Task: estimate the r²SCAN result for the neutral O vacancy (3-fold site) in BaCu2O3 [Cmmm] (cell size N_atoms = 36).
Answer: mean outward shift of the defect site's first shell of neighbours -0.093 Å and largest shift of a host atom 0.192 Å